Simulation summary

davidlloydite (Zn3(AsO4)2·4H2O), p-type carriers / HSE06 + SOC (remark: The holes are so heavy that they may hop rather than move in bands, which the calculation assumes) / thermoelectric power (TEP) at room temperature with doping of 1e+18 per cubic centimetre 782 μV K⁻¹ / thermoelectric power (TEP) at room temperature with doping of 1e+19 per cubic centimetre 584 μV K⁻¹ / thermoelectric power (TEP) at room temperature with doping of 1e+20 per cubic centimetre 386 μV K⁻¹ / thermoelectric power (TEP) at room temperature with doping of 1e+21 per cubic centimetre 192 μV K⁻¹
Ca2BiVO6 (No. 36), Si(V), in the growth limit that most favours this defect / r²SCAN with HSE06 band edges (remark: further charges may be stable) / E_f(q = 0, E_F = E_VBM) 1.18 eV / E_f(q = -1, E_F = E_VBM) 1.94 eV
Ca2LaNbO6 (Pc), La vacancy / HSE / (3+/2+) CTL above the VBM 0.22 eV / (2+/+) CTL above the VBM 0.96 eV
Pd3Ag4Au2 (No. 12), Au-197 Mossbauer data / r²SCAN / electric quadrupole splitting at the gold nucleus -0.49 mm/s / V_zz at the Au nucleus -4.40 ×10²¹ V/m² / gold electric field gradient (EFG) asymmetry parameter 0.61
FeNi3 (No. 59) / r²SCAN + SOC / magnetocrystalline anisotropy constant 0.68 MJ/m³ / magnetocrystalline anisotropy (MCA) 0.046 meV per magnetic atom / μ₀H_a 1.3 T / magnetic hardness parameter √(K/(μ₀M_s²)) 0.68 / upper bound on (BH)_max 375 kJ/m³ [experiment: FeNi3 (Pm-3m): magnetic anisotropy constant -0.0025 MJ/m³ (K1, slowly cooled, atomically ordered)]
Y2Ir5InSi2 (No. 127) / r²SCAN / silicon electric field gradient (EFG) asymmetry parameter 0.58
Ca4PdAu (No. 15) / r²SCAN / V_zz at the Au nucleus 8.41 ×10²¹ V/m² / gold electric field gradient (EFG) asymmetry parameter 0.18
MgAu4Zn2 (No. 139) / r²SCAN / V_zz at the Au nucleus 23.7 ×10²¹ V/m² / gold electric field gradient (EFG) asymmetry parameter 0.83
non-crystalline Hf–O (33.3 at.% Hf and 66.7 at.% O), Cu(Hf), average over sites / HSE (remark: this method failed its lab check; a learned potential made the glass) / effective U for charge state -2 2.15 eV
SrFeRhP2 (No. 119) / r²SCAN + SOC / μ_orb of Fe (spins ∥ c) 0.020 μ_B / Fe orbital moment for magnetization along [1 −1 0] 0.061 μ_B
BaLaAuTe3 (No. 62), Au-197 Mossbauer data / r²SCAN+rVV10 / electric quadrupole splitting at the gold nucleus 4.60 mm/s / V_zz at the Au nucleus 43.2 ×10²¹ V/m² / gold electric field gradient (EFG) asymmetry parameter 0.12
SrRhF6 (P-1) / r²SCAN / mean Bader basin volume V_Bader of Sr 16.5 Å^3 / mean Bader basin volume V_Bader of Rh 10.3 Å^3 / mean Bader basin volume V_Bader of F 12.5 Å^3